* rearranged form of bare β-Si3N4(0001), one impact of a neutral 25 eV Ar atom, incident along the normal, on a line that passes 0.67 Å from N 0.5 Å below the top and 1.64 Å from Si 0.9 Å below the top, slab at 0 K, depths below the host's highest atom, negative above it: r2SCAN molecular dynamics (remark: one trajectory, not a mean) net potential-energy increase ΔEp after 295.5 fs 5.47 eV
* ordered Ga₀.₂₅Al₀.₇₅P (P4̄3m), point defect Ge_Ga, alloy with an ordered atomic arrangement: r2SCAN with HSE06 band edges (remark: a further charge may be stable; this method missed its lab check) most positive thermodynamically stable charge state 1 e, lower end of the stable charge-state range 0.00 e
* I adsorbed on clean Ru(0001), coverage 4.0 nm⁻², removal of one surface atom as RuI3(g), 0.76 nm² surface cell: RPBE//r2SCAN+rVV10 (remark: not checked against measurements; an upper bound) energy of removal at the most favourable site found, using surface ligands where any are needed 8.04 eV
* ordered Hf₀.₅Zr₀.₅O₂ (Pc), (La_Hf + Al_Hf) complex, polar orthorhombic phase, Hf and Zr in alternate (001) planes, charge -1, spin 1/2, about C1 symmetry, nucleus: O with 2 Hf at 2.05 to 2.13 Å and 1 Zr at 2.17 Å, 4.86 Å from the atom with the most spin: DD-PBE0 on HSE06 geometries (remark: this charge is never the stable one) Fermi contact hyperfine coupling a_iso of ¹⁷O -3.54 MHz, ¹⁷O dipolar hyperfine coupling T (A∥ = a_iso + 2T) -3.50 MHz, ¹⁷O quadrupole coupling constant 1.26 MHz, Voronoi spin population of the atom 0.020 electrons
* tetragonal SrTiO₃ (I4/mcm), point defect Mn_Ti, charge -1, spin 2, about C1 symmetry, nucleus: O with 1 Ti at 1.83 Å, 1 Mn at 2.09 Å and 4 Sr at 2.65 to 2.82 Å, 2.09 Å from the atom with the most spin, mean of 2 alike: r2SCAN on HSE06 geometries (remark: some of the distortion may be the host's own) ¹⁷O quadrupole coupling constant -0.48 MHz, Voronoi spin population of the atom 0.064 electrons
* w-Zn₀.₆₇Mg₀.₃₃O with 4.17% Sc and 2.08% compensating vacancies on the cation sublattice, zero pressure, single Zn₂₉Mg₁₆Sc₂O₄₈ SQS realization, uniform (no nucleation or domain walls) switching through the layered hexagonal structure: DFT-PBEsol (remark: the same calculation in r2SCAN+rVV10 missed its lab check; real films switch at far lower fields) ideal coercive field from the steepest point of the switching energy profile, forward 8.2 MV/cm, intrinsic Ec from the steepest slope of the path (backward) 6.6 MV/cm
* tetragonal rutile SnO₂, (In_Sn + Ga_Sn) complex, charge -1, spin 1/2, about Cs symmetry, nucleus: Sn with 6 O at 2.06 to 2.08 Å, 4.79 Å from the atom with the most spin, mean of 2 alike: DD-PBE0 on HSE06 geometries Voronoi spin population of the atom 0.000 electrons
* clean (100) surface of TiN, surface Ti atom (bonded to 5 N, and to Si of the adsorbate; level with the adsorbate-free surface's top heavy atom) beside the adsorbed product of the step SiH4 → SiH3* + H*, coverage = 0.86/nm2: PBEsol ΔSCF on r2SCAN+rVV10 geometries (remark: its lab check passed, but had no case like this; the program warned about the relaxation's electronic state; the product may have lower forms) Ti 2p3/2 core-level shift with respect to the substrate line 0.05 eV
* monoclinic hafnia (P2₁/c), Tc replacing Hf, charge 0, spin 3/2, about C1 symmetry, nucleus: Hf with 7 O at 2.05 to 2.27 Å, 3.35 Å from the atom with the most spin: r2SCAN on HSE06 geometries (remark: hardly checked against measurements for such a metal; the isotropic part lacks core polarization) isotropic hyperfine coupling constant of ¹⁷⁷Hf 6.66 MHz, ¹⁷⁷Hf dipolar HFC A_dip (A∥ = A_iso + 2A_dip) 0.34 MHz
* diamond cubic Si (Fd-3m), C on Si's site next to Te on Si's site, charge +1, spin 1/2, about C3v symmetry, nucleus: Si with 4 Si at 2.35 to 2.36 Å, 3.35 Å from the atom with the most spin, mean of 3 alike: DD-PBE0 on HSE06 geometries (remark: sensitive to the k-mesh; the isotropic part lacks core polarization) Fermi-contact hyperfine coupling a for silicon-29 -24.8 MHz, axial component b of the ²⁹Si hyperfine tensor (A∥ = a + 2b) -4.15 MHz
* amorphous Si:H at 10 at.% H concentration (cell composition H₁₂Si₁₀₈), reaction Si-H + HCl → Si-Cl + H2 of one molecule with one Si-H bond, single Si–H bond (1.49 Å) chosen for a low TS energy, attacked Si with neighbours H at 1.49, Si at 2.40, Si at 2.44, Si at 2.47 Å, leaving H with 1 Si neighbours: r2SCAN on r2SCAN+rVV10 geometries (remark: not checked against measurements; a learned potential made the glass; some cells of the glass have a lower form) energy of the molecular precursor state relative to the gas-phase molecule plus the empty glass -0.14 eV
* a vacancy of Mo beside O on Te's site in free-standing monolayer 2H-MoTe2: dielectric-dependent range-separated hybrid r2SCAN (remark: the defect holds the carrier little better than the perfect sheet does; a charge is only barely stable; such values missed their lab check) trap level Et − Ev (1-/2-) 1.76 eV, trap depth Ec − Et (1-/2-) 0.14 eV, ε(-1/-2) vs. vacuum -3.63 eV